Crystal & Symmetry & System & Method & Remark & Result & lab value \\
\hline
Zn$_2$HgS$_2$Se & P3m1 & - & Stillinger-Weber (force field) & - & elastic modulus C$_{44}$ 25.24 GPa; Poisson's ratio (Hill) 0.348; longitudinal sound velocity v$_l$ (polycrystalline) 4.349 km s⁻¹; polycrystalline transverse sound velocity 2.099 km s⁻¹; Debye temperature derived from elastic moduli 249.4 K & - \\
Cd2SeTe & P3m1 & - & PET-OMat-S (machine-learned potential) & - & elastic modulus C$_{44}$ 12.33 GPa & - \\
Ni$_6$AuHg & P$\bar{6}$m2 & - & PET-OMat-S (machine-learned potential) & - & elastic modulus C$_{44}$ 39.82 GPa & - \\
TiWAl$_6$ & P4/mmm & - & PET-MAD-S 1.6 (machine-learned potential) & - & elastic modulus C$_{44}$ 100.9 GPa; Poisson's ratio (Hill) 0.203; longitudinal sound velocity v$_l$ (polycrystalline) 6.688 km s⁻¹; polycrystalline transverse sound velocity 4.083 km s⁻¹; Debye temperature derived from elastic moduli 543.0 K & - \\
AsCl3I3Sb & No. 143 & - & MACE-MPA-0+D3(BJ) (machine-learned potential) & - & elastic modulus C$_{44}$ 3.74 GPa; Poisson's ratio (Hill) 0.228 & - \\
ordered AlP$_{0.5}$As$_{0.5}$ & P$\bar{4}$m2 & with the lattice vectors of Ga$_2$PAs & PET-OMAD-S+D3(BJ) (machine-learned potential) & - & elastic modulus C$_{44}$ 50.58 GPa; Poisson's ratio (Hill) 0.306; longitudinal sound velocity v$_l$ (polycrystalline) 6.503 km s⁻¹; polycrystalline transverse sound velocity 3.437 km s⁻¹; Debye temperature derived from elastic moduli 416.4 K & - \\
wurtzite InAs & P63mc & - & SevenNet-l3i5 (machine-learned potential) & - & elastic modulus C$_{44}$ 19.69 GPa; Poisson's ratio (Hill) 0.312; Vickers hardness H$_V$ from an empirical formula 3.238 GPa; longitudinal sound velocity v$_l$ (polycrystalline) 3.838 km s⁻¹; polycrystalline transverse sound velocity 2.006 km s⁻¹; Debye temperature derived from elastic moduli 216.1 K & InAs (F-43m): Poisson's ratio = 0.28 (polycrystal), Knoop hardness = 3.8 GPa, longitudinal speed of sound = 4.35 km/s, transverse speed of sound = 2.35 km/s; InAs (sphalerite, F-43m): Debye temperature = 249 K (0 K) \\
Co4ZnPb & P-6m2 & - & PET-OMat-S (machine-learned potential) & - & elastic modulus C$_{44}$ 11.62 GPa; Poisson's ratio (Hill) 0.394; longitudinal sound velocity v$_l$ (polycrystalline) 3.997 km s⁻¹; polycrystalline transverse sound velocity 1.672 km s⁻¹; Debye temperature derived from elastic moduli 235.9 K & - \\
ScAlO$_3$ (scandium orthoaluminate) & R3c & - & MACE-MPA-0+D3(BJ) (machine-learned potential) & - & elastic modulus C$_{44}$ 105.7 GPa; Poisson's ratio (Hill) 0.259; longitudinal sound velocity v$_l$ (polycrystalline) 8.916 km s⁻¹; polycrystalline transverse sound velocity 5.085 km s⁻¹; Debye temperature derived from elastic moduli 786.5 K & ScAlO3 (perovskite, Pnma): longitudinal speed of sound = 10.08 km/s (isotropic aggregate), transverse speed of sound = 5.72 km/s (isotropic aggregate) \\
NbZrSi$_2$O$_8$ & I$\bar{4}$m2 & - & MACE-MPA-0 (machine-learned potential) & - & elastic modulus C$_{44}$ 89.25 GPa & - \\
YAl$_3$O$_6$ & R3 & - & MACE-MPA-0+D3(BJ) (machine-learned potential) & - & elastic modulus C$_{44}$ 94.31 GPa; Poisson's ratio (Hill) 0.274; longitudinal sound velocity v$_l$ (polycrystalline) 8.509 km s⁻¹; polycrystalline transverse sound velocity 4.747 km s⁻¹; Debye temperature derived from elastic moduli 738.1 K & - \\
WTi$_2$V$_2$C$_5$ & R3m & - & PET-MAD-S 1.6 (machine-learned potential) & - & elastic modulus C$_{44}$ 194.8 GPa & - \\
Hg$_6$SeS$_2$Te$_3$ & P31m & - & SevenNet-0 (machine-learned potential) & - & elastic modulus C$_{44}$ 5.90 GPa & - \\
FeCo8Ni & P3m1 & - & PET-OMat-S (machine-learned potential) & - & elastic modulus C$_{44}$ 74.24 GPa & - \\
RbAu$_3$BrICl$_2$ & P4/mmm & - & PET-OMat-S (machine-learned potential) & doubtful: it relaxed to a cell whose proportions differ from the given one's by over 8% & elastic modulus C$_{44}$ 0.68 GPa & - \\
Mg$_6$ZnS$_7$ & R$\bar{3}$m & - & MACE-MPA-0 (machine-learned potential) & - & elastic modulus C$_{44}$ 41.01 GPa & - \\